Calculated properties

1. low-density a-InGaZnO4 (ρ = 5.24 g/cm³), O vacancy (charge +1; the missing O was bonded to 2 Ga and 2 Zn; nearest metals Ga at 1.7 Å, Zn at 2.1 Å, Zn at 2.3 Å, Ga at 2.6 Å and Zn at 3.5 Å): LAK on r²SCAN geometries (remark: not checked against measurements; a learned potential made the glass; the structure isn't a minimum in HSE06; this form is never the stable one in HSE06) In, Ga and H hyperfine-induced ESR width (SD of the full spectrum about its centre) 77.4 mT, overall ESR hyperfine broadening from In, Ga and H nuclei (standard deviation σ, single dominant nucleus excluded) 18.8 mT, effective fraction of the ~170-atom cell over which the spin is delocalised (participation ratio) 0.039
2. amorphous gallium-zinc oxide (1:1 Ga:Zn), O vacancy (charge +1; the missing O was bonded to 2 Ga and 1 Zn; nearest metals Ga at 1.8 Å, Ga at 1.9 Å, Zn at 2.6 Å, Ga at 3.5 Å and Ga at 3.8 Å): r2SCAN meta-GGA (remark: not checked against measurements; a learned potential made the glass; this form is never the stable one in HSE06) In, Ga and H hyperfine-induced ESR width (SD of the full spectrum about its centre) 56.8 mT, overall ESR hyperfine broadening from In, Ga and H nuclei (standard deviation σ, single dominant nucleus excluded) 26.6 mT, effective fraction of the ~160-atom cell over which the spin is delocalised (participation ratio) 0.048
3. amorphous In-Ga oxide (In:Ga = 1:2), O vacancy (charge +1; the missing O was bonded to 1 In and 2 Ga; nearest metals Ga at 1.5 Å, Ga at 1.9 Å, In at 2.4 Å, Ga at 3.5 Å and Ga at 3.5 Å): LAK on r²SCAN geometries (remark: not checked against measurements; a learned potential made the glass; this form is never the stable one in HSE06) In, Ga and H hyperfine-induced ESR width (SD of the full spectrum about its centre) 58.8 mT, overall ESR hyperfine broadening from In, Ga and H nuclei (standard deviation σ, single dominant nucleus excluded) 21.8 mT, effective fraction of the ~180-atom cell over which the spin is delocalised (participation ratio) 0.047
4. amorphous Ga2O3 (a-Ga2O3), O vacancy (charge +1; the missing O was bonded to 3 Ga; nearest metals Ga at 1.6 Å, Ga at 1.9 Å, Ga at 2.3 Å, Ga at 3.0 Å and Ga at 3.7 Å): HSE06 on r²SCAN geometries (remark: not checked against measurements; a learned potential made the glass; this form is never the stable one in HSE06) In, Ga and H hyperfine-induced ESR width (SD of the full spectrum about its centre) 83.9 mT, overall ESR hyperfine broadening from In, Ga and H nuclei (standard deviation σ, single dominant nucleus excluded) 14.4 mT, effective fraction of the ~180-atom cell over which the spin is delocalised (participation ratio) 0.031
5. amorphous Ga-Zn oxide (Ga:Zn = 5:1), O vacancy holding one H (charge 0; as H on metal; the missing O was bonded to 2 Ga and 1 Zn; nearest metals Ga at 1.8 Å, Zn at 2.0 Å, Ga at 2.2 Å, Ga at 2.6 Å and Ga at 2.8 Å): HSE06 on r²SCAN geometries (remark: not checked against measurements; a learned potential made the glass; this form is never the stable one in HSE06) In, Ga and H hyperfine-induced ESR width (SD of the full spectrum about its centre) 81.9 mT, overall ESR hyperfine broadening from In, Ga and H nuclei (standard deviation σ, single dominant nucleus excluded) 5.2 mT, effective fraction of the ~170-atom cell over which the spin is delocalised (participation ratio) 0.040
6. amorphous Ga-Zn oxide (Ga:Zn = 2:1), O vacancy holding one H (charge 0; as H on metal; the missing O was bonded to 2 Ga and 1 Zn; nearest metals Ga at 1.7 Å, Ga at 2.1 Å, Zn at 2.2 Å, Ga at 3.1 Å and Ga at 3.3 Å): HSE06 on r²SCAN geometries (remark: not checked against measurements; a learned potential made the glass; it may ionize in a larger cell; this form is never the stable one in HSE06) In, Ga and H hyperfine-induced ESR width (SD of the full spectrum about its centre) 140.0 mT, overall ESR hyperfine broadening from In, Ga and H nuclei (standard deviation σ, single dominant nucleus excluded) 2.6 mT, effective fraction of the ~170-atom cell over which the spin is delocalised (participation ratio) 0.025
7. amorphous 1:3:6 indium-gallium-zinc oxide, O vacancy holding one H (charge 0; as H on metal; the missing O was bonded to 1 Ga and 3 Zn; nearest metals Ga at 1.8 Å, Zn at 1.9 Å, Zn at 2.4 Å, Zn at 2.7 Å and Ga at 2.9 Å): HSE06 on r²SCAN geometries (remark: not checked against measurements; a learned potential made the glass; it may ionize in a larger cell; this form is never the stable one in HSE06) In, Ga and H hyperfine-induced ESR width (SD of the full spectrum about its centre) 70.2 mT, overall ESR hyperfine broadening from In, Ga and H nuclei (standard deviation σ, single dominant nucleus excluded) 43.5 mT, effective fraction of the ~150-atom cell over which the spin is delocalised (participation ratio) 0.054
8. amorphous indium-gallium oxide (1:1 In:Ga), O vacancy (charge +1; the missing O was bonded to 1 In and 2 Ga; nearest metals Ga at 1.7 Å, In at 1.9 Å, Ga at 2.6 Å, Ga at 3.3 Å and In at 3.4 Å): HSE06 on r²SCAN geometries (remark: not checked against measurements; a learned potential made the glass; this form is never the stable one in HSE06) In, Ga and H hyperfine-induced ESR width (SD of the full spectrum about its centre) 223.2 mT, overall ESR hyperfine broadening from In, Ga and H nuclei (standard deviation σ, single dominant nucleus excluded) 32.2 mT, effective fraction of the ~180-atom cell over which the spin is delocalised (participation ratio) 0.040
9. amorphous 4:2:3 indium-gallium-zinc oxide, interstitial H (charge 0; as H on metal; nearest metals In at 2.0 Å, In at 2.2 Å, Ga at 2.3 Å, In at 2.5 Å and In at 3.3 Å): HSE06 on r²SCAN geometries (remark: not checked against measurements; a learned potential made the glass; this form is never the stable one in HSE06) In, Ga and H hyperfine-induced ESR width (SD of the full spectrum about its centre) 26.0 mT, overall ESR hyperfine broadening from In, Ga and H nuclei (standard deviation σ, single dominant nucleus excluded) 19.2 mT, effective fraction of the ~170-atom cell over which the spin is delocalised (participation ratio) 0.032
10. amorphous indium-zinc oxide (1:3 In:Zn), O vacancy (charge +1; the missing O was bonded to 1 In and 3 Zn; nearest metals Zn at 1.9 Å, Zn at 2.0 Å, Zn at 2.1 Å, In at 2.2 Å and Zn at 3.1 Å): LAK on r²SCAN geometries (remark: not checked against measurements; a learned potential made the glass; it may ionize in a larger cell; this form is never the stable one in HSE06) In, Ga and H hyperfine-induced ESR width (SD of the full spectrum about its centre) 22.0 mT, overall ESR hyperfine broadening from In, Ga and H nuclei (standard deviation σ, single dominant nucleus excluded) 3.0 mT, effective fraction of the ~150-atom cell over which the spin is delocalised (participation ratio) 0.084
11. amorphous 2:1:1 indium-gallium-zinc oxide, O vacancy holding one H (charge 0; as H on metal; the missing O was bonded to 1 In, 1 Ga and 1 Zn; nearest metals Zn at 2.0 Å, Ga at 2.2 Å, In at 2.2 Å, Ga at 3.0 Å and Zn at 3.5 Å): r2SCAN meta-GGA (remark: not checked against measurements; a learned potential made the glass; the structure isn't a minimum in HSE06; it may ionize in a larger cell; this form is never the stable one in HSE06) In, Ga and H hyperfine-induced ESR width (SD of the full spectrum about its centre) 112.8 mT, overall ESR hyperfine broadening from In, Ga and H nuclei (standard deviation σ, single dominant nucleus excluded) 19.0 mT, effective fraction of the ~170-atom cell over which the spin is delocalised (participation ratio) 0.032
12. amorphous 1:3:2 indium-gallium-zinc oxide, O vacancy holding one H (charge 0; as H on metal; the missing O was bonded to 3 Ga; nearest metals Ga at 1.9 Å, Ga at 1.9 Å, Ga at 2.5 Å, Ga at 3.3 Å and Ga at 3.3 Å): r2SCAN meta-GGA (remark: not checked against measurements; a learned potential made the glass; this form is never the stable one in HSE06) In, Ga and H hyperfine-induced ESR width (SD of the full spectrum about its centre) 69.4 mT, overall ESR hyperfine broadening from In, Ga and H nuclei (standard deviation σ, single dominant nucleus excluded) 7.4 mT, effective fraction of the ~170-atom cell over which the spin is delocalised (participation ratio) 0.041